Simulation summary

PET-OMat-S (machine-learned potential) predicts that B3V2(001) surface (space group Cmcm) (film thickness 7.5 Å) has a surface energy of 3.65 J/m2.
PBE+D3(BJ) predicts that Al6As5P(010) surface (space group Cm) (film thickness 12.1 Å) (remark: doubtful: it includes the strain energy of another functional's geometry) has a surface energy of 0.98 J/m2.
PET-MAD-S 1.6 (machine-learned potential) gives B1 CHf(110) surface (film thickness 6.5 Å) a surface energy of 3.64 J/m2. In the lab, CHf (phase not stated) shows a mean surface energy of 2.13 J/m² (1723 K, multiphase equilibrium).
PBEsol gives O4SiSn(010) surface (space group Cmmm) (film thickness 9.7 Å) a surface energy of 1.34 J/m2.
rSCAN gives B1 AlN(001) surface (film thickness 10.1 Å) (remark: doubtful: it includes the strain energy of another functional's geometry) a surface energy of 1.51 J/m2.
PET-OMat-S (machine-learned potential) predicts that CrN(11-20) surface (space group P-6m2) (film thickness 5.3 Å) has a surface energy of 2.46 J/m2.
PBE gives the (010) surface of Bi2Sb2SeTe5 (space group Cm) (8.6 Å film) (remark: doubtful: it includes the strain energy of another functional's geometry) a surface energy of 0.29 J/m2.
MACE-MPA-0 (machine-learned potential) predicts that a (100)-oriented surface of rammelsbergite (As2Ni) (space group Pnnm) (film thickness 4.7 Å) has a surface energy of 1.16 J/m2.
PBEsol gives CdS2Zn(11-20) surface (space group P3m1) (film thickness 7.9 Å) a surface energy of 0.38 J/m2.
MACE-MPA-0 (machine-learned potential) gives LaLuO3(010) surface (space group P2_1/m) (film thickness 5.6 Å) a surface energy of 1.23 J/m2.
SevenNet-l3i5 (machine-learned potential) gives MoW3(010) surface (space group Immm) (film thickness 4.5 Å) a surface energy of 3.03 J/m2.
PET-MAD-S 1.6 (machine-learned potential) gives the (010) surface of In3GaSb4 (space group Cm) (4.6 Å film) a surface energy of 0.40 J/m2.
PBEsol gives AlGaN2(100) surface (space group P-4m2) (film thickness 4.7 Å) a surface energy of 2.26 J/m2.
r2SCAN gives Al3Cu2Ir(010) surface (space group Cmmm) (film thickness 12.5 Å) (remark: doubtful: it includes the strain energy of another functional's geometry) a surface energy of 1.35 J/m2.
PBEsol gives AsNa3S4(001) surface (space group P-42_1c) (film thickness 14.4 Å) (remark: doubtful: it includes the strain energy of another functional's geometry) a surface energy of 0.31 J/m2.
PET-OMat-S (machine-learned potential) gives NiSi4Ti(11-20) surface (space group R-3m) (film thickness 3.6 Å) a surface energy of 1.42 J/m2.
PBE+D3(BJ) predicts that the (11-20) surface of InB3P2Sb2 (space group R3m) (3.7 Å film) (remark: doubtful: it includes the strain energy of another functional's geometry) has a surface energy of 0.77 J/m2.
r2SCAN+D3(BJ) predicts that Mg2Sb2Yb(0001) surface (space group P-3m1) (film thickness 7.4 Å) (remark: doubtful: it includes the strain energy of another functional's geometry) has a surface energy of 0.73 J/m2.
PET-OMAD-S (machine-learned potential) predicts that the (001) surface of Hf5Te4 (space group I4/m) (5.7 Å film) has a surface energy of 1.14 J/m2.
PBEsol predicts that the (110) surface of TiTaSi4 (space group F222) (8.3 Å film) has a surface energy of 2.71 J/m2.
PET-OMat-S (machine-learned potential) predicts that AlInN5Sc3(010) surface (space group Imm2) (film thickness 9.0 Å) has a surface energy of 0.94 J/m2.
PBEsol predicts that the (100) surface of Co3Pd (space group Imm2) (6.4 Å film) has a surface energy of 2.51 J/m2.
MACE-MPA-0 (machine-learned potential) gives CaO5Ti2(010) surface (space group Pmmn) (film thickness 5.9 Å) a surface energy of 0.64 J/m2.
PBEsol gives Al2AuCoIn2(11-20) surface (space group R-3m) (film thickness 4.2 Å) (remark: doubtful: it includes the strain energy of another functional's geometry) a surface energy of 1.10 J/m2.
PET-MAD-S 1.6 (machine-learned potential) predicts that MoSi4W(110) surface (space group Cmme) (film thickness 3.9 Å) has a surface energy of 2.56 J/m2.
WC predicts that fluorite-type Al2Au(111) surface (film thickness 13.9 Å) (remark: doubtful: it includes the strain energy of another functional's geometry) has a surface energy of 1.18 J/m2.
PBE+D3 gives the (10-10) surface of CuH (space group P63mc) (7.3 Å film) (remark: doubtful: it includes the strain energy of another functional's geometry) a surface energy of 1.04 J/m2.
PBE gives CuHgZr4(101) surface (space group P4/mmm) (film thickness 6.2 Å) a surface energy of 1.66 J/m2.
PET-OMat-S (machine-learned potential) gives AlCo2Ni(100) surface (space group I4/mmm) (film thickness 5.3 Å) a surface energy of 2.27 J/m2.
PBEsol predicts that L12 Ga3Lu(111) surface (film thickness 12.0 Å) has a surface energy of 1.10 J/m2.
PBE predicts that In2Na(10-11) surface (space group P6/mmm) (film thickness 13.8 Å) has a surface energy of 0.33 J/m2.
PET-OMat-S (machine-learned potential) gives 4H-SZn(10-10) surface (film thickness 16.7 Å) a surface energy of 0.52 J/m2.